rhombohedral CrRbS2 (R3m), (10-10) in-plane biaxial strain of +2% / SevenNet-l3i5 (machine-learned potential) (remark: without LO-TO splitting) / highest Γ-point phonon frequency: 287 1/cm
rhombohedral AgCu3LuMg (R3m), in the unit cell of MgScCu3Ag / HSE (remark: without LO-TO splitting) / highest Γ-point phonon frequency: 275 1/cm
HfPb2GeO8 (Immm) / PET-MAD-S 1.6+D3(BJ) (machine-learned potential) (remark: without LO-TO splitting) / highest Γ-point phonon frequency: 775 1/cm
Ca2Ta2O7 (Fd-3m), at 5 GPa / GAM (remark: without LO-TO splitting) / highest Γ-point phonon frequency: 883 1/cm
triclinic YPSe4 (P-1), at 1 GPa / r2SCAN+D3(BJ) (remark: without LO-TO splitting) / highest Γ-point phonon frequency: 477 1/cm
tetragonal Pd5ScSb (P4/mmm) / HSE (remark: without LO-TO splitting) / highest Γ-point phonon frequency: 227 1/cm
monoclinic HgSr2O2Cl2 (C2/m) / r²SCAN (remark: without LO-TO splitting) / highest Γ-point phonon frequency: 611 1/cm
orthorhombic HfSi3C4 (Amm2) / r²SCAN (remark: without LO-TO splitting) / highest Γ-point phonon frequency: 868 1/cm